compound  system  functional  remark  result
the reaction Ir(EtCp)(chd)* + O* → Ir(EtCp)* + cyclo[CH(O)CHCH2CH2CHCH]* on Ir(100)  chd: 1,3-cyclohexadiene  rev-vdW-DF2  this method missed its lab check; an adsorbed state has a lower form, perhaps behind a barrier; the path may rise further; only an estimate, as no saddle converged  transition-state energy relative to the separately adsorbed reactants 1.53 eV
the reaction Al(CH3)* + H* → Al* + CH4* on Pt(111)  -  RPBE//rev-vdW-DF2  -  transition-state energy relative to the separately adsorbed reactants 1.58 eV
Rh(CH$_2$CHCH$_2$)$_3$ + O → Rh(CH$_2$CHCH$_2$)$_2$ + CH$_2$CHCH$_2$O reaction with all species adsorbed on Rh(111)  -  optB88-vdW//rev-vdW-DF2  the same calculation in rev-vdW-DF2 missed its lab check; a lower path, on which other bonds change too, may exist; the barrier may be far too high, as the path may not begin at the reactant's lowest pose; only an estimate, as no saddle converged  transition-state energy relative to the separately adsorbed reactants 0.65 eV
the reaction (CH3)2NNH2* + O* → CH3N(CH2)NH2* + OH* on Ru(0001) precovered with 9.8 O per nm²  1.02 nm² cell  RPBE//rev-vdW-DF2  -  transition-state energy relative to the separately adsorbed reactants 1.07 eV; transition-state destabilisation relative to the clean surface, both energies referenced to the gas (positive = less stable) 0.48 eV
the reaction AlH(CH3)2Cl* + RuCl3* → Ru(CH3)Cl3* + AlH(CH3)Cl* on Al/Ru-terminated RuAl(110)  -  rev-vdW-DF2  this method missed its lab check; only an estimate, as no saddle converged  transition-state energy relative to the separately adsorbed reactants 0.33 eV
Ni(CH$_3$)Cl + H → NiCl + CH$_4$ reaction with all species adsorbed on Ni(111)  -  RPBE//rev-vdW-DF2  the saddle is only one stage's, and another may be higher; DFT didn't follow the whole path  transition-state energy relative to the separately adsorbed reactants 0.38 eV
surface reaction MoO$_2$F$_2$(ads) + Si(ads) → MoO$_2$F(ads) + SiF(ads) on Mo(110) bearing 10.7 preadsorbed Si per nm²  in-plane cell area 1.12 nm²  RPBE//rev-vdW-DF2  the surface itself rearranges; an adsorbed state may be short-lived  transition-state energy relative to the separately adsorbed reactants 0.57 eV
conversion of adsorbed Hf(NH$_2$)F and adsorbed hydrogen into adsorbed Hf(NH$_2$) and adsorbed HF on Hf/N-terminated HfN(100)  -  RPBE//rev-vdW-DF2  freeing the products takes more than this barrier; the path's real top is probably higher; only an estimate, as no saddle converged; a reactant or product has no intact minimum  transition-state energy relative to the separately adsorbed reactants 2.98 eV
surface step MoOCl$_4$* + H* → MoOCl$_3$* + HCl* on the Mo/Si-terminated (110) surface of tetragonal MoSi$_2$  -  RPBE//rev-vdW-DF2  -  transition-state energy relative to the separately adsorbed reactants 1.12 eV
the reaction TiF4* + H* → TiF3* + HF* on Al-terminated Al3Ti(110) precovered with 17.1 H per nm²  1.4 nm² cell  rev-vdW-DF2  this method missed its lab check on clean surfaces' barriers; the layer rearranges into a higher form than its reference, and a lower one may exist; the search may have missed a lower arrangement of the layer; the barrier may be too low, as DFT didn't follow the whole path; a lower path may have been missed; a lower minimum lies just before the saddle; only an estimate, as no saddle converged  transition-state energy relative to the separately adsorbed reactants 1.75 eV
reaction RuF5* + H* → RuF4* + HF* on Ru/Si-terminated CsCl-type RuSi(110) precovered with 10.3 H per nm²  in-plane cell area 0.97 nm²  optB88-vdW//rev-vdW-DF2  the same calculation in rev-vdW-DF2 missed its lab check on clean surfaces' barriers; the layer rearranges into a higher form than its reference, and a lower one may exist; it may split as it lands; an adsorbed state may be short-lived; the barrier may be far too high, as the path may not begin at the reactant's lowest pose; the surface itself rearranges; a lower path, on which other bonds change too, may exist  transition-state energy relative to the separately adsorbed reactants 2.79 eV
the reaction W(CH3)6* + O* → W(CH2)(CH3)5* + OH* on W(110)  -  RPBE//rev-vdW-DF2  -  transition-state energy relative to the separately adsorbed reactants 1.36 eV
the reaction Sc(N(CH3)2)2* + H* → Sc(N(CH3)2)* + HN(CH3)2* on Sc/Si-terminated ScSi(010) (axes c < a < b)  -  optB88-vdW//rev-vdW-DF2  the same calculation in rev-vdW-DF2 missed its lab check; the saddle is only one stage's, and another may be higher; a lower minimum lies just before the saddle; DFT didn't follow the whole path  transition-state energy relative to the separately adsorbed reactants 1.69 eV
the reaction Ni(CH2CHCH2)2* + H* → Ni(CH2CHCH2)* + CH3CHCH2* on Al/Ni-terminated NiAl(110) precovered with 10.7 H per nm²  0.94 nm² cell  RPBE//rev-vdW-DF2  the layer rearranges into a higher form than its reference, and a lower one may exist  transition-state energy relative to the separately adsorbed reactants 0.89 eV
the reaction AlCl2* + CuCl* → AlCl3* + Cu* on Al/Cu-terminated η2-CuAl(001) (axes b < c < a)  -  r²SCAN+rVV10//rev-vdW-DF2  the same calculation in rev-vdW-DF2 missed its lab check; the saddle is only one stage's, and another may be higher; DFT didn't follow the whole path  transition-state energy relative to the separately adsorbed reactants 0.35 eV
the reaction Ti(CH3)* + H* → Ti* + CH4* on Si/Ti-terminated C54-TiSi2(131) (axes a < b < c)  -  RPBE//rev-vdW-DF2  the saddle is only one stage's, and another may be higher; DFT didn't follow the whole path  transition-state energy relative to the separately adsorbed reactants 0.81 eV